Computed values

We ran v2-sregTM on N_O (4-fold site) in tetragonal La2Nb2O5S2 (I4/mmm) (20% N doping) and found that its DOS within ~0.4 eV of EF is 0.256 states/eV per atom.
When neutral Vac_N (site 2 of 6) in trigonal niobium tungsten aluminum nitride NbW4AlN6 (P3m1) (supercell size: 48 atoms) is calculated with DFT (PBEsol), the DOS within ~0.4 eV of EF is 0.556 states/eV per atom.
We ran SCAN on trigonal BV2 (P-3m1) and found that its DOS within ~0.4 eV of EF is 0.678 states/eV per atom.
When rhombohedral tungsten titanium vanadium carbide WTi2VC4 (R-3m) is calculated with hybrid DFT (HSE06), the DOS within ~0.4 eV of EF is 0.293 states/eV per atom.
When tetragonal lanthanum gold germanide LaAu2Ge2 (I4/mmm) is calculated with hybrid DFT (HSE06), the DOS within ~0.4 eV of EF is 0.228 states/eV per atom.
When hexagonal intermetallic LaYSc6 (P-6m2) is calculated with DFT (r2SCAN), the DOS within ~0.4 eV of EF is 1.610 states/eV per atom.
When rhombohedral intermetallic VZn3Ga3 (R-3m) is calculated with hybrid DFT (HSE06), the DOS within ~0.4 eV of EF is 0.235 states/eV per atom, the Hill shear modulus is 60.10 GPa, the VRH Young's modulus is 150.1 GPa, the elastic tensor component C11 is 216.5 GPa, the elastic tensor component C12 is 63.39 GPa and the elastic tensor component C13 is 43.45 GPa.
When Ag_Ni (site 1 of 4) in orthorhombic intermetallic Ni2InSn (Pmm2) (1 in every 12 substituted) is calculated with DFT (PBEsol) (remark: doubtful: the average over energy may be far from the value at the Fermi level itself, and can even change the other way), the DOS within ~0.4 eV of EF is 0.518 states/eV per atom.
When Ca_Y (6-fold site) in hexagonal intermetallic YNi3Ga2 (P6/mmm) (1 in every 6 substituted) is calculated with DFT (r2SCAN), the DOS within ~0.4 eV of EF is 0.511 states/eV per atom.
We ran DFT (r2SCAN) on neutral Vac_Zn in hexagonal intermetallic La5ZnPb3 (P6_3/mcm) (supercell size: 36 atoms) and found that its DOS within ~0.4 eV of EF is 0.997 states/eV per atom.
When Sn_Bi (site 2 of 2) in triclinic barium bismuth oxide (P-1) (1 in every 6 substituted) is calculated with hybrid DFT (HSE06), the DOS within ~0.4 eV of EF is 0.062 states/eV per atom.
When tetragonal intermetallic NbMoSn4 (I4/mcm) is calculated with DFT (r2SCAN), the DOS within ~0.4 eV of EF is 0.564 states/eV per atom.
When Li_In in tetragonal indium metal (I4/mmm) (1 in every 32 substituted) is calculated with vdW-DF-C09, the DOS within ~0.4 eV of EF is 0.421 states/eV per atom.
We ran optB88-vdW on rhombohedral In5Al2N3As4 (R3m) and found that its DOS within ~0.4 eV of EF is 0.086 states/eV per atom.
We ran MS0 on Ta_Zr (site 1 of 2) in rhombohedral zirconium cobalt boride ZrCo3B2 (R-3m) (1 in every 6 substituted) and found that its DOS within ~0.4 eV of EF is 0.473 states/eV per atom.
We ran MS-B86bl on C_N in hexagonal scandium tin bismuth nitride Sc4SnBiN2 (P-6m2) (1 in every 8 substituted) and found that its DOS within ~0.4 eV of EF is 0.428 states/eV per atom.